rev-vdW-DF2 predicts that neutral interstitial Nb in Nb2HfSnS8 (P3m1) (48-atom cell) has an average DOS within approximately ±0.4 eV of the Fermi level of 0.361 states/eV per atom.
LAK gives a neutral Si vacancy (site 3 of 5) in Si5C (C2/m) (24-atom cell) an average DOS within approximately ±0.4 eV of the Fermi level of 0.179 states/eV per atom.
DFT (PBEsol) predicts that Hf2CSn MAX phase (P63/mmc) (remark: doubtful) has an average DOS within approximately ±0.4 eV of the Fermi level of 0.312 states/eV per atom.
DFT (PBEsol) gives NiIrPt2Si4 (Pm) an average DOS within approximately ±0.4 eV of the Fermi level of 0.243 states/eV per atom.
DFT (r2SCAN) predicts that an isolated sheet of Nb2PdS6 has an average DOS within approximately ±0.4 eV of the Fermi level of 0.127 states/eV per atom.
DFT (LDA) predicts that a neutral Sn vacancy in SnPt2Se6 (P-3m1) (36-atom cell) has an average DOS within approximately ±0.4 eV of the Fermi level of 0.382 states/eV per atom.
DFT (PBE) gives a Pb-for-Ti substitution (site 1 of 2) in Ti4C3 (C2/m) (under +3% of biaxial strain in the (10-10) plane, 25% Pb) an average DOS within approximately ±0.4 eV of the Fermi level of 0.591 states/eV per atom.
DFT (LDA) predicts that WZrN2 (P-6) has an average DOS within approximately ±0.4 eV of the Fermi level of 0.166 states/eV per atom.